r2SCAN with semicore states predicts that an O atom (bonded to 2 Ga and 1 Zn at 1.84 to 1.98 Å) (the lower in coupling of 2 such) in amorphous InGaZnO4 (defect-free, quenched sample 7) (remark: such values missed their lab check; a learned potential made the glass; the sign means little, as η is near 1) has a ¹⁷O C_Q of 5.07 MHz.